Simulation summary

| Compound | Symmetry | Case | Method | Result |
|---|---|---|---|---|
| monoclinic Ga2O3 | - | F_i, q = -1 | HSE | 4th to 5th shortest F–O interatomic distance 2.42 Å; bond-stretching force constant k between F and its 4th through 5th closest O atoms 4.8 eV/Å²; d(F–O) for the 6th nearest O atom 2.44 Å; k_stretch(F–O) for the 6th nearest O 4.8 eV/Å² |
| monoclinic ZrO2 | P21/c | F on O's site, threefold O site, charge +1 | GGA-PBEsol | nearest-neighbor F–O distance 2.49 Å; k_stretch(F–O) for the nearest O 3.4 eV/Å²; separation of fluorine from its 2nd nearest neighbouring oxygen atom 2.55 Å; radial F–O force constant k_r (2nd closest neighbouring O atom) 3.2 eV/Å² |
| m-HfO2 | - | F_O, threefold-coordinated O site, -1 charge state | HSE | nearest-neighbor F–O distance 2.46 Å; k_stretch(F–O) for the nearest O 4.4 eV/Å²; separation of fluorine from its 2nd nearest neighbouring oxygen atom 2.61 Å; radial F–O force constant k_r (2nd closest neighbouring O atom) 1.7 eV/Å² |
| α-Al2O3 | R-3c, no. 167 | F_O, -1 charge state, F relaxes to an interstitial-like position next to the vacated site | r²SCAN | interatomic distance from F to its 2nd nearest O among the neighbours of F and of its original site 2.26 Å; longitudinal force constant between F and the 2nd nearest of the O atoms neighboring it or its starting site 7.6 eV/Å²; fluorine–oxygen separation (3rd closest O atom neighbouring F or its initial position) 2.32 Å; radial force constant for the 3rd shortest F–O contact (counting O atoms neighbouring F or its unrelaxed site) 5.6 eV/Å²; fluorine–aluminum separation (3rd closest Al atom neighbouring F or its initial position) 2.43 Å; radial force constant for the 3rd shortest F–Al contact (counting Al atoms neighbouring F or its unrelaxed site) 0.2 eV/Å² |